Calculated properties

Within r²SCAN+rVV10, GeTe (Cmc21, No. 36) (with the lattice vectors of SiTe) is found to have a near-Fermi-level density of states (DOS, window half-width ≈ 0.2 eV) of 0.173 states/eV per atom and an average band velocity magnitude at EF of 3.412 10⁵ m/s.
Al3AuLa3Si2 (P-62m, No. 189) was studied in HSE06, where its calculated band gap Eg equals 0.00 eV.
Ti2HfS3Se2Te (Cm, No. 8) was studied in r²SCAN+SOC (remark: doubtful: it includes the strain energy of another functional's geometry), where its enthalpy of formation equals -1.42 eV per atom.
RbMgCl3 (Pm-3m) (+1% biaxial strain in the (110) plane) was studied in WC, where its calculated band gap Eg equals 3.99 eV.
GaAgMgTe3 (Cm, No. 8) was studied in PBEsol (remark: doubtful: the gap is so narrow that the bands may be inverted), where its harmonic average of the effective mass of holes over crystal directions equals 0.552 m0.
SnGeMo2O8 (Imm2, No. 44) was studied in PBEsol (remark: not the ground state), where its bulk modulus B equals 222 GPa.
Co3Rh3MoTi (P-4m2, No. 115) was studied in PBEsol, where its near-Fermi-level density of states (DOS, window half-width ≈ 0.2 eV) equals 0.787 states/eV per atom, its VRH shear modulus G equals 148.9 GPa, its VRH Young's modulus equals 377.1 GPa, its elastic stiffness c11 equals 411.9 GPa, its elastic stiffness c12 equals 204.4 GPa and its elastic stiffness c13 equals 194.5 GPa.
Within HSE06, ZnAg2SiSe2S2 (C2, No. 5) is found to have a harmonic average of the effective mass of holes over crystal directions of 0.841 m0 and an energy relative to the composition-weighted average of Ag2ZnSiSe4 and Ag2ZnSiS4 in their I-4 forms of 5.646 meV atom⁻¹.